1. hexagonal Y<sub>2</sub>Ni<sub>2</sub>Te [P-6m2], neutral tellurium monovacancy (VTe), 35-atom cell, from the pure elements: PET-OMat-S (machine-learned potential) E<sub>f</sub> 3.16 eV
2. hexagonal Ru<sub>2</sub>B<sub>3</sub> [P6<sub>3</sub>/mmc], substitutional chlorine impurity at the boron site (ClB) (6-fold site), 1 in 24: LDA (remark: doubtful: it includes the strain energy of another functional's geometry) substitution energy 5.23 eV